Simulation summary

| Formula | Symmetry | System | Functional | Remark | Initial-state As 3d binding-energy shift from the perfect crystal (one atom 1.3 Å from the defect's centre) [eV] | Initial-state As 3d binding-energy shift from the perfect crystal (mean over 2 atoms 2.6 Å from the defect's centre) [eV] | Initial-state As 3d binding-energy shift from the perfect crystal (mean over 2 atoms 2.8 Å from the defect's centre) [eV] | Initial-state As 3d binding-energy shift from the perfect crystal (one atom 3.5 Å from the defect's centre) [eV] | Initial-state As 3d binding-energy shift from the perfect crystal (one atom 3.8 Å from the defect's centre) [eV] |
|---|---|---|---|---|---|---|---|---|---|
| cubic BAs | F-43m | Si on B's site next to a vacancy of B, charge -2 | DFT-r2SCAN | such values missed their lab check; one k-point can split like atoms by about 0.3 eV | -1.71 | -2.13 | -0.48 | -2.05 | -0.39 |